Crystal; Space group; System; Method; Remark; Result; measured
TiCrAu₁₀; Pmmm; 1 + 1 superlattice; r²SCAN; -; average nearest-neighbor distance around Ti (CN = 12) 2.880 Å; -
Ni₃Sb; P6₃/mmc; -; HSE; doubtful: it includes the strain energy of another functional's geometry; ΔH_f -0.17 eV per atom; Ni3Sb (δ, Pmmn): formation enthalpy = -75.3 kJ/mol, or -0.195 eV/atom
LaZr₂Si; Cmcm; -; HSE; doubtful: it includes the strain energy of another functional's geometry; ΔH_f -0.47 eV per atom; -
InCrFBr₂; P4/mmm; -; r²SCAN; -; calculated bandgap 0.00 eV; -